First-principles data

| Formula | Symmetry | System | Theory | Average displacement of first-nearest-neighbor atoms away from the defect site [angstrom] | max. displacement of host atoms [angstrom] |
|---|---|---|---|---|---|
| tetragonal SnPbO2 | P4mm | neutral Sn vacancy defect, 32 atoms per supercell | rev-vdW-DF2 | 0.235 | 0.237 |
| trigonal AlGa2P2As | P3m1 | neutral Ga vacancy defect (next to 4 P), 24 atoms per supercell | DFT (LDA) | -0.162 | 0.237 |
| LiRh | P-6m2 | neutral Li vacancy, 36-atom cell | DFT-PBEsol | -0.047 | 0.100 |
| cubic TiZrBa2O6 | Fm-3m | neutral Ti vacancy defect, 40 atoms per supercell | DFT (LDA) | 0.108 | 0.108 |
| Si3GeSn2 | P3m1 | neutral Si-on-Sn antisite (next to 3 Ge and 1 Si), 24-atom cell | DFT-PBEsol | -0.159 | 0.206 |
| monoclinic CSi2O6 | C2 | neutral Si vacancy defect, 36 atoms per supercell | DFT-PBEsol | -0.127 | 0.336 |
| trigonal AlInN2 | P3m1 | neutral Al vacancy defect, 36 atoms per supercell | DFT-PBEsol | 0.356 | 0.398 |
| rhombohedral Sn2CdMgO6 | R3 | neutral Sn vacancy defect (site 1 of 2), 40 atoms per supercell | DFT-PBE | 0.279 | 0.460 |
| trigonal Al6PAs5 | P3m1 | neutral As vacancy defect (site 4 of 5), 48 atoms per supercell | DFT-PBEsol | -0.250 | 0.537 |
| tetragonal VTa3O10 | P-4 | neutral Ta vacancy defect (4-fold site), 28 atoms per supercell | DFT-PBEsol | -0.339 | 0.994 |
| triclinic Zn2CaP2 | P-1 | neutral Zn vacancy defect, (10-10)-oriented, in-plane biaxial strain of +1.5%, supercell size 30 atoms | DFT-PBEsol | 0.009 | 0.156 |
| beta-indium monoselenide | - | neutral In vacancy defect, 32 atoms per supercell | r²SCAN+D3(BJ) | -0.737 | 1.346 |
| rhombohedral Ti2InLiO6 | R3 | neutral In vacancy defect, 40 atoms per supercell | DFT-PBEsol | 0.148 | 0.406 |
| rhombohedral Cd2SSe | R-3m | neutral Se on the S site, 28 atoms per supercell | DFT-PBEsol | 0.063 | 0.067 |
| rhombohedral Ti2CN | R-3m | neutral Ti vacancy defect (next to 3 C and 3 N), 32 atoms per supercell | DFT-PBE | 0.069 | 0.110 |
| monoclinic Mg2SiGeO6 | Cm | neutral O vacancy defect (next to 2 Ge, 1 Mg and 1 Si), 30 atoms per supercell | DFT-PBE | -0.052 | 1.117 |
| InAlO3 | P63/mmc | neutral Al vacancy, 30-atom cell | DFT-PBE | 0.224 | 0.282 |
| InGaN2 | P3m1 | neutral Ga vacancy (site 2 of 2), under +2.4% of biaxial strain in the (0001) plane (on the ordered crystal's own axes), 32-atom cell | DFT-PBEsol | 0.293 | 0.302 |
| delta-titanium dihydride | Fm-3m | neutral H vacancy defect, 48 atoms per supercell | DFT (r2SCAN) | -0.034 | 0.034 |
| trigonal TiHfSe4 | P-3m1 | neutral Hf vacancy defect, 24 atoms per supercell | r²SCAN+D3(BJ) | 0.005 | 0.034 |
| rhombohedral NbTaLi2O6 | R3 | neutral Ta vacancy defect, 40 atoms per supercell | DFT-PBE | 0.306 | 0.682 |
| trigonal Sn3SSe5 | P3m1 | neutral Se vacancy defect (site 1 of 5), 36 atoms per supercell | PBE+D3(BJ) | 0.012 | 0.626 |
| orthorhombic IGZO (InGaZnO4) | Imma | neutral In on the Ga site, 28 atoms per supercell | DFT (r2SCAN) | 0.128 | 0.165 |
| trigonal GaBPAs | P3m1 | neutral P on the B site, 36 atoms per supercell | DFT (r2SCAN) | 0.277 | 0.366 |
| trigonal AlGaPSb | P3m1 | neutral P vacancy defect, 36 atoms per supercell | DFT-PBEsol | -0.516 | 1.843 |
| KHgSb | P63/mmc | neutral Hg vacancy, 24-atom cell | DFT-PBEsol | -0.107 | 0.107 |
| trigonal NbTaCN | P3m1 | neutral Ta vacancy defect, 36 atoms per supercell | DFT-PBEsol | 0.133 | 0.250 |
| monoclinic ZnMg2O3 | P2_1/m | neutral O vacancy defect (next to 4 Mg and 2 Zn), 24 atoms per supercell | DFT-PBEsol | -0.033 | 0.256 |
| trigonal BiSbTe2 | P3m1 | neutral Sb on the Te site (site 5 of 6), 36 atoms per supercell | DFT (LDA) | -0.073 | 0.085 |
| WGeSi | I4mm | neutral Si-on-Ge antisite, 27-atom cell | DFT-PBE | -0.028 | 0.037 |
| orthorhombic In3GaSb4 | Amm2 | neutral Sb vacancy defect (next to 2 Ga and 2 In), 32 atoms per supercell | DFT-PBEsol | -0.104 | 0.718 |
| rhombohedral CdPbSSe | R3m | neutral Se vacancy defect, 28 atoms per supercell | DFT-PBE | -0.077 | 0.360 |